RPBE//rev-vdW-DF2 run on dissociation of adsorbed SiO into O* and Si* on Mo(110) at an O precoverage of 10.7 nm⁻², 1.12 nm² cell (remark: the layer has a lower arrangement that the search missed; the saddle has no imaginary mode on a rigid slab; the layer rearranges into a higher form than its reference, and a lower one may exist; any barrier to entering the layer is left out) finished: TS energy vs. gas-phase reactant = -1.15 eV